Computed values

Al1 K1 Se2 (I4/mcm, No. 140) (-1.2% biaxial strain in the (001) plane) was studied in revTPSS (remark: doubtful), where its reciprocal of the direction-averaged inverse hole effective mass equals 0.788 m_0.
Cd1 Cl1 Sb1 Te2 (C2/m, No. 12) was studied in r2SCAN, where its reciprocal of the direction-averaged inverse hole effective mass equals 0.633 m_0, its Voigt–Reuss–Hill shear modulus equals 12.52 GPa, its E_Hill equals 32.08 GPa, its isotropic Poisson ratio (VRH) equals 0.282 and its vL (polycrystal) equals 2.750 km/s.